First-principles data

According to HSE06-D3(BJ)//r2SCAN+rVV10, the etch step (*Ge)(*Si)SiF2 + F2(g) → (*Si)SiF3 + *GeF (F2 breaking the Si-Ge back bond; once the site has reacted with 1 F2; Ge in place of one of the site's Si neighbours) on F-terminated Si(100)-(2×1), one F per dimer atom (simulation cell with a 1.18 nm² cross-section parallel to the surface) (remark: not checked against measurements) has an initial-state adsorption energy E_ads (negative values indicate binding) of -0.04 eV and a reaction energy relative to the separated reactants, at the most favorable site found of -6.93 eV. At the HSE06-D3(BJ)//r2SCAN+rVV10 level, the etch step (*O)2SiF2 + HF(g) → (*O)SiF3 + *OH (HF breaking the Si-O back bond, with a neighbouring group of the surface as the proton's relay; once the site has reacted with 1 HF) on a-SiO2 with a free-OH surface coverage of 1.4 groups/nm² (at the silicon atom that originally has 1.58 and 1.58 Å Si-F bonds and 1.59 and 1.60 Å Si-O bonds, losing the 1.60 Å bond, 1.45 nm² per cell) (remark: not checked against measurements; one patch of a glass that a learned potential made; one site of one small amorphous model; the surface is metastable, as it has a lower form) shows a binding energy of the reactant to the surface (negative if bound) of -0.39 eV.